| Crystal | Space group | Case | Functional | Remark | Result |
|---|---|---|---|---|---|
| non-crystalline As2Se3 | - | one H2 molecule, deepest energy well in a single cell, centered 3.15 Å from the closest atom of the undisturbed matrix, with a closest contact of 3.14 Å between H and As | PBE0-D3(BJ) on r²SCAN+rVV10 geometries | not checked against measurements; a learned potential made the glass | insertion energy (from the gas phase, negative when bound) -0.16 eV |
| aqueous Si–Si oxidation with ClO⁻ as the oxidant at the Si(OH)2-Si edge unit of a Si(100) cluster model (ten-atom Si cage, dangling bonds saturated with hydrogen) | - | 1 M etchant, 3 extra explicit solvent waters, competing path to the lowest found, oxidation in multiple steps | LC-ωPBE-D3(BJ)/SMD//B3LYP-D4 | this method missed its lab check; only the oxidant's O transfer was searched, and its Cl transfer may be much faster | largest free energy barrier at 25 °C measured from the reactants or any preceding minimum 62.0 kJ mol⁻¹ |
| CuCl(110) | - | reaction Cu(dmae)* → Cu vacancy + Cu(dmae)(g) (dmae = 2-dimethylaminoethoxide) at a top Cu atom (originally bonded to 3 Cl), surface area of 1.60 nm² per cell | r²SCAN+rVV10 | not checked against measurements; the whole slab distorted, so it may not be the real surface | E_des(etch product) 3.61 eV |
| tetragonal PbTiO3 | P4mm, no. 99 | substitutional Au on the Pb site, best-case growth conditions for incorporation, μ_Au = 0 eV and μ_Pb = -1.59 eV with the elemental standard states as zero | r²SCAN with HSE06 band edges | not checked against measurements | E_form at the VBM (q = +1) 1.35 eV; E_form at the VBM (q = -1) 3.73 eV; defect formation enthalpy with the Fermi energy at midgap 2.21 eV |
| wurtzite AlN | - | complex of substitutional Be on the Al site and substitutional Be on the Al site, charge -1, spin 1/2, about Cs symmetry, nucleus: Be with 3 N at 1.71 to 1.73 Å, part of the defect, 2.6 Å from the atom with the most spin | r²SCAN on HSE06 geometries | - | isotropic hyperfine coupling constant for ⁹Be 2.21 MHz; axial hyperfine constant (A∥ − a_iso)/2 of the ⁹Be nucleus -0.61 MHz; CQ(⁹Be) 1.93 MHz; local spin population from Voronoi analysis 0.010 electrons |
| adsorbate-free α-Al2O3(1-102) | - | ordered monolayer of the amine C12H27N (R-NH2 → RNH2*, R = dodecyl), areal density 4.11 nm⁻², 1-molecule supercell | rev-vdW-DF2 | this kind of calculation missed its lab check | height of the monolayer's topmost atom above that of the uncoated surface, excluding hydrogen atoms 12.2 angstrom |
| CoCl2(10-14) with one added CoCl2 unit | - | reaction Co* + 2 Cl* + en(g) → CoCl2(en)(g) (en = ethylenediamine) at the added Co atom (originally bonded to 4 Cl), 1.49 nm² cell | HSE06-D3(BJ)//r²SCAN+rVV10 | not checked against measurements | net reaction energy per atom removed -0.72 eV |
| hydroxylated α-cristobalite SiO2(101) (single silanols, 4.9 OH/nm²) | - | C atom (in a molecule with no bond to the surface; bonded to 2 H, N and C; one of 2 alike) of intact adsorbed tetramethylethylenediamine, adsorbate coverage of 0.61 per nm² | HSE06 ΔSCF on r²SCAN+rVV10 geometries | not checked against measurements | core-level C 1s binding-energy shift (relative to C bonded to 2 H, N and C in gaseous tmeda) 1.03 eV |
| adsorbate-free Ge(100) with buckled Ge-Ge dimers in a p(2×2) arrangement | - | F atom (bonded to W; one of 5 alike) of intact adsorbed WF6, adsorbate coverage of 0.78 per nm² | HSE06 ΔSCF on r²SCAN+rVV10 geometries | its lab check passed, but had no case like this; partly dissociated, with a bond stretched by over 18%; less sure, as electrons probably drifted into a level that the hole pulls down | EB(F 1s) (adsorbate-free surface E_vac = 0, calibrated to one experimental line) 689.85 eV |
| bare monoclinic HfO2(-111) | - | recoil ejection of O from the surface, kick along the outward normal to the O atom, which has 4 O-Hf bonds to the surface and lies 1.94 Å below the highest atom, 1.31 nm² cell at 0 K, one trajectory after a recoil of 13.7 eV | r²SCAN molecular dynamics | - | atomic-sphere magnetic moment of the O at t = 4.26 fs 0.00 μ_B; atomic-sphere magnetic moment of the O at t = 8.87 fs 0.00 μ_B; atomic-sphere magnetic moment of the O at t = 13.15 fs 0.00 μ_B; atomic-sphere magnetic moment of the O at t = 19.19 fs 0.77 μ_B; atomic-sphere magnetic moment of the O at t = 26.17 fs 0.89 μ_B; atomic-sphere magnetic moment of the O at t = 32.69 fs 0.96 μ_B |
| BN | F-43m | Zn on B's site, charge +1, spin 1, about C3v symmetry, nucleus: N with 3 B at 1.52 to 1.54 Å and 1 Zn at 1.83 Å, with the most spin, mean of 3 alike | r²SCAN on HSE06 geometries | in a test radical the isotropic part was over 25% off the all-electron value | a_iso(¹⁴N) 7.31 MHz; ¹⁴N anisotropic hyperfine constant b (A∥ = a + 2b) 6.17 MHz |
| amorphous oxide with a metal composition of In:Ga:Zn = 1:4:1 | - | O atom (bonded to 3 Ga; 2.51 Å from the defect) at an O vacancy holding two H (charge 0; as two H on metals; the missing O was bonded to 1 In, 1 Ga and 1 Zn; nearest metals Zn at 2.1 Å, Ga at 2.2 Å, In at 2.6 Å, Ga at 2.8 Å and Zn at 3.1 Å) | LAK on r²SCAN geometries | such values missed their lab check; a learned potential made the glass | ¹⁷O QCC (C_Q) 4.30 MHz |